DFT results

Task: estimate the DFT (r2SCAN) result for YAg3 (space group Pm-3n).
Answer: plasma frequency 2.50 eV, rms Fermi velocity 9.48 ×10⁵ m/s and resistivity times mean free path 75.0 ×10⁻¹⁶ Ω m²

Task: estimate the DFT (r2SCAN) result for EuTa2N4 (space group Cmcm).
Answer: energy of formation -1.41 eV/atom